{"compound": "tetragonal zirconium telluride (Zr3Te)", "space_group": "P4/mmm, #123", "system": "P(Te) center, 1-in-8 replacement", "method": "r²SCAN+SOC", "substitution energy E_sub [eV]": -0.39}
{"compound": "CuAl2-type Cr2B", "system": "Te(B) center, 1-in-8 replacement", "method": "SG4", "remark": "doubtful: it includes the strain energy of another functional's geometry", "substitution energy E_sub [eV]": 6.29}
{"compound": "Ba2CaReO6", "space_group": "I4/m", "system": "(100) surface, 11.8 Å film", "method": "r²SCAN", "work function Φ [eV]": 2.64}
{"compound": "rhombohedral Ta-Nb-Ni compound Ta5Nb2Ni6", "space_group": "R-3m, #166", "system": "(10-11) facet, t_film = 12.5 Å", "method": "GGA-PBEsol", "work function Φ [eV]": 4.35}
{"compound": "tetragonal Ta-Co-Al compound TaCo4Al5", "space_group": "P4/mmm, #123", "system": "(110) facet, t_film = 4.0 Å", "method": "r²SCAN", "average nearest-neighbor distance [Å]": 2.449, "slab thickness d between the centres of the outermost atoms [Å]": 2.059, "shortest interatomic distance d_min [Å]": 2.413}
{"compound": "monoclinic CdGePAs", "space_group": "Cc, #9", "system": "(010) facet, t_film = 16.5 Å", "method": "GGA-PBEsol", "computed smallest direct gap [eV]": 0.867}
{"compound": "Ag3CuAl2", "space_group": "P4mm", "system": "(110) surface, 8.6 Å film", "method": "GAM", "computed bandgap energy [eV]": 0.00}
{"compound": "cubic Mg-Rh-Pd-Ga compound MgRhPdGa", "space_group": "F-43m, #216", "method": "LDA", "N(E) within ~0.4 eV of EF [states/eV per atom]": 0.392}